DFT results

formula	symmetry	method	average distance between Si and its 3 nearest neighbours [Å]
La2Fe2Si2C	C2/m	r2SCAN	2.278